Simulation summary

Task: estimate the r²SCAN result for the (001) surface of PbMg8Hg3S12 (space group P1).
Answer: surface formation energy 0.36 J/m²